beta-N$_4$Si$_3$, uniaxial strain ε = -2.4% along [0001] by GGA-PBEsol (remark: doubtful) => electron band mass 0.70 m₀; vs experiment: N4Si3 (amorphous): electron mass = 0.5 m_e (film, approximate value)
monoclinic CaMg$_5$Se$_6$ (space group C2/m), under biaxial strain of +1.6% in the (100) plane, other dimensions fixed by r²SCAN-L => electron band mass 0.37 m₀